[PBE] Hf₃Si₃As₈ (space group #44): electronic density of states near the Fermi level (within about 0.4 eV) = 0.395 states/eV per atom
[SCAN] CsFe₂SiAs (space group #107), opposite spins on successive (001) layers: electronic density of states near the Fermi level (within about 0.4 eV) = 0.478 states/eV per atom, largest on-site spin moment = 1.721 μ_B
[SCAN] HfNb2N3 (space group P4/mmm), at 6 GPa: electronic density of states near the Fermi level (within about 0.4 eV) = 0.427 states/eV per atom
[PBE] Si3C2Ge (space group Cm), -0.8% biaxial strain in the (001) plane: electronic density of states near the Fermi level (within about 0.4 eV) = 0.143 states/eV per atom
[r²SCAN+D3(BJ)] Ti₃ReS₈ (space group #25), using the Mo₃ReS₈ cell parameters: electronic density of states near the Fermi level (within about 0.4 eV) = 0.254 states/eV per atom
[PBEsol] Nb5MoN6 (space group P-6m2), +0.8% biaxial strain in the (0001) plane: electronic density of states near the Fermi level (within about 0.4 eV) = 0.196 states/eV per atom, strain energy = 2.933 meV atom⁻¹, average in-plane normal stress (+ tensile, − compressive) = 5.906 GPa
[WC] zeta-Fe2N-type W₂C: electronic density of states near the Fermi level (within about 0.4 eV) = 0.475 states/eV per atom
[PBEsol] RuPtCu₂Al₈ (space group #5), ε_biax = +1% in the (001) plane, all other strains zero: electronic density of states near the Fermi level (within about 0.4 eV) = 0.459 states/eV per atom